First-principles data

Task: estimate the DFT-PBE result for cubic Li<sub>8</sub>SSe<sub>3</sub> (No. 221).
Answer: polycrystalline longitudinal sound velocity 5.299 km/s, speed of sound (shear waves, polycrystal) 3.285 km/s and θ<sub>D</sub> from the mean sound velocity 416.4 K

Task: estimate the DFT-HSE06 result for tetragonal S<sub>4</sub>TeZn<sub>5</sub>(100) surface (No. 119) (7.8 Å film).
Answer: VBM depth below vacuum 5.58 eV